Calculated properties

rVV10 run on Sb2OSe2 (space group C2/m, no. 12) finished: bulk modulus = 29 GPa
PET-OMat-S (machine-learned potential) run on Sc4GaPS2 (space group P2/m, no. 10) finished: bulk modulus = 87 GPa
PBEsol run on HfSi3C4 (space group Amm2, no. 38) finished: bulk modulus = 191 GPa
HSE06 run on InAl2AsSb2 (space group P3m1, no. 156) finished: bulk modulus = 55 GPa
PET-OMat-S (machine-learned potential) run on LiAg2SbS4 (space group I-4, no. 82) finished: bulk modulus = 39 GPa
HISS run on MgAg2SiSe4 (space group I-4, no. 82) finished: bulk modulus = 53 GPa
vdW-DF-cx run on CaLaAuZn (space group F-43m, no. 216) finished: bulk modulus = 59 GPa
vdW-DF run on Mg2PH (space group R-3m) finished: bulk modulus = 44 GPa
HSE06 run on TiZrSn2Bi2 (space group P4mm) finished: bulk modulus = 89 GPa
HSEsol+SOC run on Cs2ZnF4 (space group I4/mmm, no. 139) finished: bulk modulus = 35 GPa
PET-OMat-S (machine-learned potential) run on CoAuIn (space group Imma) finished: bulk modulus = 94 GPa
PBEsol run on TaNb3Ga2B2 (space group Cm, no. 8) finished: bulk modulus = 172 GPa
PBEsol run on TiMo2Cu (space group F-43m) finished: bulk modulus = 206 GPa
GFN1-xTB (tight binding) run on Sn3SiGe (space group R3m, no. 160) finished: bulk modulus = 64 GPa
HSE06 run on RbZnLuBr6 (space group P312) finished: bulk modulus = 14 GPa
HSE06 run on NaAg2Cl3 (space group I4/mmm, no. 139) finished: bulk modulus = 36 GPa
PBEsol run on InAl4Sb5 (space group Cm, no. 8) finished: bulk modulus = 51 GPa
PBEsol run on W2Mo4RuIr (space group Pmmm, no. 47) finished: bulk modulus = 310 GPa
PBEsol run on A15 Ta3Au finished: bulk modulus = 221 GPa
PET-OMAD-S (machine-learned potential) run on Cd3ZnSTe3 (space group R3m, no. 160) finished: bulk modulus = 45 GPa
rVV10 run on LuScS2BrCl (space group Pmm2, no. 25) finished: bulk modulus = 31 GPa
SevenNet-0 (machine-learned potential) run on LiSrCuClF5 (space group P1, no. 1) finished: bulk modulus = 44 GPa
Stillinger-Weber (force field) run on Hg4S3Te (space group Pmn2_1, no. 31) finished: bulk modulus = 61 GPa
PBEsol run on ZrWCoSi2 (space group I-4m2) finished: bulk modulus = 192 GPa